Computed values

crystal, symmetry, theory, bulk modulus B [GPa]
KSiHS, P21/m, r2SCAN+rVV10, 26